Calculated properties

- rhombohedral LiPdF2 in R-3m, compare: mixture: PBEsol PBEsol equilibrium volume 10.50 Å³/atom, PBEsol formation energy -1.903 eV per atom
- orthorhombic Ca7Tl2N2Te in Cmmm: r2SCAN+rVV10 net spin moment 0.00 Bohr magnetons per atom
- SrGaH5 in P4/nmm: r2SCAN+rVV10 volume per atom 12.4 Å³/atom
- trigonal Li13Mg8Cu15Sb4 in P-3m1: r2SCAN heat of formation -0.34 eV per atom
- rhombohedral Au4Sn5 in R3m: r2SCAN+rVV10, from the optical spectrum plasma frequency ω_p of the free electrons 6.77 eV
- ZnAu(CN)3 in Ima2: r2SCAN static dielectric constant ε_0 3.0
- NbBe in Cmcm: PBEsol temperature coefficient of the phonon-limited resistivity at room temperature 0.39 % per K
- rhombohedral SrCaNF in R3m: r2SCAN+rVV10 volume per atom 16.8 Å³/atom
- trigonal Zr2TiN3 in P-3m1: r2SCAN mass density 6.71 g/cm³, decomposition energy (negative if stable) 43 meV per atom, total DOS at the Fermi energy 0.35 per eV per atom
- HgPO3Cl in P21: HSE06 calculated E_g (direct) 4.47 eV
- Sn2SbCl in R-3m: r2SCAN heat of formation -0.31 eV per atom
- ScMn2 Laves phase, ISPIN = 1: r2SCAN mass density 6.29 g/cm³, crystal binding energy relative to isolated atoms 3.30 eV per atom, total DOS at the Fermi energy 1.062 per eV per atom
- hexagonal KYPd2P2 in P6_3/mmc: anisotropic Eliashberg theory in PBEsol superconducting transition temperature from anisotropic Eliashberg theory 4.2 K
- orthorhombic Y2Mo3Pb4 in Immm: r2SCAN net spin moment 0.00 Bohr magnetons per atom
- trigonal LiSiS in P-3m1: r2SCAN+rVV10 volume per atom 18.5 Å³/atom
- orthorhombic Na2Au8InAl7 in I222: r2SCAN mass density 8.42 g/cm³, decomposition energy (negative if stable) 26 meV per atom, crystal binding energy relative to isolated atoms 3.61 eV per atom, total DOS at the Fermi energy 0.21 per eV per atom
- ZnThN2 in P63/mmc: r2SCAN volume per atom 18.2 Å³/atom
- monoclinic PdSe2 in P2_1/c: r2SCAN+rVV10 mass density 6.68 g/cm³, crystal binding energy relative to isolated atoms 3.60 eV per atom [lab value: PdSe2 (distorted pyrite-type orthorhombic, Pbca): density = 6.77 g/cm³]
- rhombohedral Na2LuO2 in R-3m: r2SCAN+rVV10 volume per atom 16.7 Å³/atom
- Hf6FeSb2 in P-62m: r2SCAN (remark: the magnetic order is undecided) net spin moment 0.17 Bohr magnetons per atom
- rhombohedral In3Ga2Cl7 in R3: the Bethe-Salpeter equation (on r2SCAN's bands) E_b^BSE (lowest singlet exciton) 0.456 eV, energy offset ΔE of the lowest optically bright exciton from the lowest singlet state 0.000 meV
- Ca3MgSi2 in P21/m: HSE06 calculated E_g (direct) 0.28 eV
- trigonal Li2CuB in P-3m1: PBE net spin moment 0.00 Bohr magnetons per atom
- ZrRh6Si4 in P-6m2: PBEsol λ_ep⟨(ħω)²⟩ 154 meV², logarithmic average phonon frequency ω_log 18.6 meV
- monoclinic LiSc(CN2)2 in C2/m: HSE06 calculated energy gap 3.68 eV
- MgTaO2N in Cc: r2SCAN+rVV10 mass density 7.54 g/cm³, decomposition energy (negative if stable) 89 meV per atom, crystal binding energy relative to isolated atoms 6.60 eV per atom
- Pt5GeP in P4/mmm: r2SCAN net spin moment 0.00 Bohr magnetons per atom
- PdBi in Cmcm: r2SCAN net spin moment 0.00 Bohr magnetons per atom
- Hg2Sn3S8 in R-3m: r2SCAN+rVV10 net spin moment 0.00 Bohr magnetons per atom
- tetragonal CuGaGe2P4 in I-4: r2SCAN+rVV10 (remark: without LO-TO splitting) maximum zone-center phonon frequency (no LO-TO splitting) 399 1/cm
- laitakarite (Bi4Se3) in R-3m: r2SCAN heat of formation -0.30 eV per atom
- orthorhombic SrGa2Br5Cl in P2_12_12_1, window: 120 400: r2SCAN+rVV10 wavenumber of the most intense Raman band in the 120–400 cm⁻¹ region 180 1/cm, Raman scattering efficiency of the strongest peak in the 120–400 cm⁻¹ range 433.6 10⁻⁹ per cm and steradian, Raman efficiency summed over all non-longitudinal modes between 120 and 400 cm⁻¹ 811.1 10⁻⁹ per cm and steradian, area of the dominant Raman band in the 120–400 cm⁻¹ window normalised to the whole-spectrum area 35 %, ω_max(Γ) without LO-TO splitting 343 1/cm